Crystal & Space group & Method & Electron mass (along b) [m_e] & Electron mass (along c) [m_e] & Electron mass (along a) [m_e] \\
\hline
CaBa$_3$Se$_4$ & #65 & r²SCAN+rVV10 & 0.38 & 0.50 & 0.51 \\